Simulation summary

Formula & Symmetry & System & Method & Remark & Calculated band gap [eV] & measured \\
\hline
TiNb₂NiSi₄ & Pm & - & HSE & - & 0.00 & - \\
Mg₂TiAu₂Ga₂ & R3̄m & - & DFT-LDA & - & 0.00 & - \\
NbSn₃Se₈ & P3̄m1 & - & r²SCAN+rVV10 & - & 0.00 & - \\
Pt₄Zn₃Al & I4/mmm & - & optB86b-vdW & - & 0.00 & - \\
PbTiGeO5 & C2/c & - & GLLB-SC & - & 3.33 & - \\
CuGaSiSe₄ & Aem2 & - & optB88-vdW & - & 0.37 & - \\
Rh₅Ni & Cmmm & at the lattice parameters of Rh₅Pt & r²SCAN+rVV10 & - & 0.00 & - \\
PtAg₃Cu₄ & Pmm2 & biaxially strained by +1.5% in the (010) plane & AM05 & - & 0.00 & - \\
Mg2Si & Fm-3m & - & GGA-PBEsol & doubtful: the gap is so narrow that the bands may be crossed or inverted & 0.11 & band gap 0.77 eV (antifluorite, 0 K, indirect) \\
YPd2Zn3 & P6/mmm & on the lattice of YPd2Al3 & r²SCAN & - & 0.00 & - \\
ζ′-Au₅Sn & - & strained +3% in shear between [0001] and [11̄00] & HSE & - & 0.00 & unstrained Au5Sn (R32): band gap 0 eV (a metal, no gap) \\
clinopyroxene MnGeO₃ & - & spin-polarized, FM & HSE & - & 2.20 & - \\
IrRhNi₂Al₄ & R3̄m & - & r²SCAN & - & 0.00 & - \\
Ca₂ScAgTe₄ & P2/m & - & MS2 & - & 0.38 & - \\
Hf₂NbS₅Te & P3m1 & - & HSE & - & 0.00 & - \\
GdMn₂Si₂ & I4/mmm & biaxially strained by +1.6% in the (001) plane, cell otherwise fixed & r²SCAN & - & 0.00 & - \\